transition-state theory on rev-vdW-DF2//r²SCAN+rVV10 run on bare (0001) face of ruthenium, reaction Ti(NMe2)4 → Ti(NMe2)3* + NMe2* (Ti(NMe2)4 = tetrakis(dimethylamido)titanium) at a full inhibitor layer of aniline (bound by aniline → C6H6N* + ½ H2; 1.9 per nm²), 1.57 nm² cell, gas at 10 Pa (remark: not checked against measurements; from a constrained structure, not a true saddle; the product can fall back, so it assumes a further step that takes 1 s; with estimated vibrations) finished: log10 of the net rate per site in s⁻¹, ignoring competing reactions (150 °C) = -15.1, log10 of the net rate per site in s⁻¹, ignoring competing reactions (250 °C) = -16.1, log10 of the net rate per site in s⁻¹, ignoring competing reactions (350 °C) = -16.7